Simulation summary

HSE06 gives ZnAu$_3$ in Pm-3m an E$_{form}$ of -0.15 eV/atom.
PBEsol predicts that CdVAlO$_4$ in Imma has an E$_{form}$ of -2.21 eV/atom.
r2SCAN+rVV10 gives Sn$_4$PbSeTe$_4$ in R3m an E$_{form}$ of -0.35 eV/atom.
PBEsol predicts that TaPtCoAl in P4mm has an E$_{form}$ of -0.64 eV/atom.